Cu(111) (clean surface), reaction RuCp2 → C10H9Ru* + H* (by C-H scission; RuCp2 = bis(cyclopentadienyl)ruthenium) at a full inhibitor layer of aniline (bound by aniline → C6H6N* + ½ H2; 5.4 per nm²), 1.48 nm² cell, gas at 10 Pa | transition-state theory on optB88-vdW//r2SCAN+rVV10 (remark: not checked against measurements; a surface atom is drawn up, over an unknown barrier; from a constrained structure, not a true saddle; with estimated vibrations) | Arrhenius activation energy of the surface reaction starting from the adsorbed state at 250 °C: 3.03 eV | log10 k_fwd (k_fwd in s⁻¹, adsorbed reactant) at 250 °C: -16.5 | log10 of the reaction probability at 250 °C: -28.4
a-SiO2 (4.1 OH/nm²), reaction [C2H2N3]* + Ru(tmm)(CO)3 → [C2H2N3]Ru(tmm)(CO)2* + CO (Ru(tmm)(CO)3 = tricarbonyl(trimethylenemethane)ruthenium) at a full inhibitor layer of 1,2,4-triazole (bound by triazole + OH* → C2H2N3* + H2O; 3.4 per nm²), 1.45 nm² cell, gas at 10 Pa | transition-state theory on HSE06-D3(BJ)//r2SCAN+rVV10 (remark: not checked against measurements; an unconfirmed saddle; one patch of a glass that a learned potential made; the slab has a lower form; with estimated vibrations) | Arrhenius activation energy of the surface reaction starting from the adsorbed state at 250 °C: 1.87 eV | log10 k_fwd (k_fwd in s⁻¹, adsorbed reactant) at 250 °C: -6.1 | log10 of the back-reaction rate constant in s⁻¹ at 250 °C: 3.3 | log10 of the reaction probability at 250 °C: -18.9
amorphous Si3N4 with 4.3 NH2 and 4.3 NH per 100 Å² of surface, reaction N-H* + HfCl4 → N-HfCl3* + HCl at a full inhibitor layer of butanal (bound by butanal → C4H8O*; 0.9 per nm²), 1.16 nm² cell, gas at 10 Pa | transition-state theory on ωB97M-V//r2SCAN+rVV10 (remark: not checked against measurements; from a constrained structure, not a true saddle; its edge-sharing tetrahedra may be unusually reactive; one patch of a glass that a learned potential made; the slab has a lower form; with estimated vibrations) | Arrhenius activation energy of the surface reaction starting from the adsorbed state at 250 °C: 0.79 eV | log10 k_fwd (k_fwd in s⁻¹, adsorbed reactant) at 250 °C: 5.5 | log10 of the back-reaction rate constant in s⁻¹ at 250 °C: 12.1 | log10 of the reaction probability at 250 °C: 0.0
bare Ru(0001), reaction Ru(EtCp)2 → C14H17Ru* + H* (by C-H scission; Ru(EtCp)2 = bis(ethylcyclopentadienyl)ruthenium) at a full inhibitor layer of acetic acid (bound by AcOH → C2H3O2* + ½ H2; 7.6 per nm²), 1.57 nm² cell, gas at 10 Pa | transition-state theory on r2SCAN+rVV10 (remark: not checked against measurements; from a constrained structure, not a true saddle; the inhibitors move aside, over an unknown barrier; with estimated vibrations) | Arrhenius activation energy of the surface reaction starting from the adsorbed state at 250 °C: 3.25 eV | log10 of the prefactor of the reaction from the adsorbed state in s⁻¹ at 250 °C: 12.8 | log10 k_fwd (k_fwd in s⁻¹, adsorbed reactant) at 250 °C: -18.5 | log10 of the reaction probability at 250 °C: -32.8
Mo(110) (clean surface), reaction Hf(MeCp)2Me(OMe) → Hf(MeCp)2(OMe)* + Me* (Hf(MeCp)2Me(OMe) = methoxo(methyl)bis(methylcyclopentadienyl)hafnium), 1.12 nm² cell, gas at 10 Pa | transition-state theory on rev-vdW-DF2//r2SCAN+rVV10 (remark: this method missed its lab check on sticking probabilities; crowded by its periodic images; the adsorbed molecule has a nearly broken bond; with estimated vibrations) | Arrhenius activation energy of the surface reaction starting from the adsorbed state at 250 °C: 0.94 eV | log10 k_fwd (k_fwd in s⁻¹, adsorbed reactant) at 250 °C: 3.4
W(110) (clean surface), reaction Mo(C6H6)2 → C12H11Mo* + H* (by C-H scission) at a full inhibitor layer of (dimethylamino)trimethylsilane (bound by SiMe3(NMe2) → SiC5H14N* + ½ H2; 2.0 per nm²), less one molecule per cell,, 1.48 nm² cell, gas at 10 Pa | transition-state theory on optB88-vdW//r2SCAN+rVV10 (remark: not checked against measurements; with estimated vibrations) | Arrhenius activation energy of the surface reaction starting from the adsorbed state at 250 °C: 0.12 eV | log10 k_fwd (k_fwd in s⁻¹, adsorbed reactant) at 250 °C: 11.9 | log10 of the back-reaction rate constant in s⁻¹ at 250 °C: 8.2
amorphous Al2O3 with 7.2 OH per nm², carrying the product of Mo(cht)(CO)3 → Mo(cht)(CO)2* + CO, reaction Mo(cht)(CO)2* + H2 → Mo(cht)(CO)2(H2) (which leaves the surface), 1.11 nm² cell, gas at 10 Pa | transition-state theory on rev-vdW-DF2//r2SCAN+rVV10 (remark: not checked against measurements; one patch of a glass that a learned potential made; the slab has a lower form) | Arrhenius activation energy of the surface reaction starting from the adsorbed state at 250 °C: 0.83 eV | log10 k_fwd (k_fwd in s⁻¹, adsorbed reactant) at 250 °C: 3.8 | log10 of the back-reaction rate constant in s⁻¹ at 250 °C: 9.8 | −k_B d ln k_des/d(1/T) of the gaseous product at 250 °C: 0.80 eV | log10[k_des(product) (s⁻¹)] at 250 °C: 10.8 | log10 of the reaction probability at 250 °C: -9.2
a-TiO2 (4.1 OH/nm²), reaction O-H* + Mo(cht)(CO)3 → O-Mo(CO)3(cht·H)* (Mo(cht)(CO)3 = tricarbonyl(cycloheptatriene)molybdenum), 1.46 nm² cell, gas at 10 Pa | transition-state theory on r2SCAN+rVV10 (remark: this method missed its lab check on sticking probabilities; one patch of a glass that a learned potential made) | Arrhenius activation energy of the surface reaction starting from the adsorbed state at 250 °C: 0.61 eV | log10 of the prefactor of the reaction from the adsorbed state in s⁻¹ at 250 °C: 11.8 | log10 k_fwd (k_fwd in s⁻¹, adsorbed reactant) at 250 °C: 5.9 | log10 of the back-reaction rate constant in s⁻¹ at 250 °C: 7.9 | log10 of the site-normalised forward rate (s⁻¹) at 250 °C, reverse step neglected: 1.2
TiN(111) with a full monolayer of O at the next-layer N lattice sites and 1/3 ML H bonded to O, reaction O-H* + HfCl4 → O-HfCl3* + HCl, 0.93 nm² cell, gas at 10 Pa | transition-state theory on optB88-vdW//r2SCAN+rVV10 (remark: r2SCAN+rVV10 missed its lab check on sticking probabilities; a higher saddle may lie on the way; includes a surface proton's move; other bonds change too) | Arrhenius activation energy of the surface reaction starting from the adsorbed state at 250 °C: 0.20 eV | log10 k_fwd (k_fwd in s⁻¹, adsorbed reactant) at 250 °C: 10.6
hydroxylated monoclinic ZrO2(-111), with 4.5 bridging OH per nm², reaction O-H* + HfCp2Me2 → O-Hf(C5H5)2Me* + CH4 (HfCp2Me2 = bis(cyclopentadienyl)dimethylhafnium), 1.33 nm² cell, gas at 10 Pa | transition-state theory on HSE06-D3(BJ)//r2SCAN+rVV10 (remark: r2SCAN+rVV10 missed its lab check on sticking probabilities; includes a rearrangement of the surface) | Arrhenius activation energy of the surface reaction starting from the adsorbed state at 250 °C: 0.41 eV | log10 k_fwd (k_fwd in s⁻¹, adsorbed reactant) at 250 °C: 8.0
a-HfO2 (6.7 OH/nm²), reaction MoCl5 → MoCl4* + Cl* at a full inhibitor layer of acetic acid (bound by AcOH + OH* → C2H3O2* + H2O; 6.7 per nm²), 1.19 nm² cell, gas at 10 Pa | transition-state theory on HSE06-D3(BJ)//r2SCAN+rVV10 (remark: not checked against measurements; from a constrained structure, not a true saddle; one patch of a glass that a learned potential made; with estimated vibrations) | Arrhenius activation energy of the surface reaction starting from the adsorbed state at 400 °C: 5.37 eV | log10 k_fwd (k_fwd in s⁻¹, adsorbed reactant) at 400 °C: -27.0 | log10 of the reaction probability at 400 °C: -36.0
wurtzite CoO(0001) with 5.7 bridging OH per nm² (a model of native cobalt oxide), reaction O-H* + Ru(tmm)(CO)3 → O-Ru(CO)3(tmm·H)* (Ru(tmm)(CO)3 = tricarbonyl(trimethylenemethane)ruthenium), 1.40 nm² cell, gas at 10 Pa | transition-state theory on optB88-vdW//r2SCAN+rVV10 (remark: r2SCAN+rVV10 missed its lab check on sticking probabilities; the saddle may be that of another motion; this method nearly closes the oxide's gap; with estimated vibrations) | Arrhenius activation energy of the surface reaction starting from the adsorbed state at 250 °C: 0.80 eV | log10 k_fwd (k_fwd in s⁻¹, adsorbed reactant) at 250 °C: 4.8 | log10 of the back-reaction rate constant in s⁻¹ at 250 °C: 5.4 | log10 of the site-normalised forward rate (s⁻¹) at 250 °C, reverse step neglected: -2.8
Cu2O(100) with 5.6 bridging OH per nm² (a model of copper's native oxide), reaction [C2H5O]* + Ru(EtCp)2 → EtCp* + [C2H5O]Ru(EtCp) (Ru(EtCp)2 = bis(ethylcyclopentadienyl)ruthenium) at a full inhibitor layer of ethanol (bound by EtOH + OH* → C2H5O* + H2O; 5.6 per nm²), 1.43 nm² cell, gas at 10 Pa | transition-state theory on optB88-vdW//r2SCAN+rVV10 (remark: not checked against measurements; from a constrained structure, not a true saddle; with estimated vibrations) | Arrhenius activation energy of the surface reaction starting from the adsorbed state at 250 °C: 5.69 eV | log10 k_fwd (k_fwd in s⁻¹, adsorbed reactant) at 250 °C: -40.8 | log10 of the reaction probability at 250 °C: -52.7